Computed values

Crystal	Symmetry	System	Functional	Result
Y5Ru2Ga	Fmmm	Zn substituting for Ga, 1 in 4	HSE	DOS near EF (about ±0.4 eV) 0.578 states/eV per atom
KCO2H	Cmcm	(100) surface, 5.8 Å film	GGA-PBEsol	VBM depth below vacuum 7.02 eV
Ga2Rh2Ge(10-10) slab	#164	14.3 Å thick	GGA-PBEsol	E_surf 1.64 J/m²
ZnAg2I4	#31	mercury substitutional on zinc, substituted fraction x = 1/4	GGA-PBEsol	ΔE_sub 0.80 eV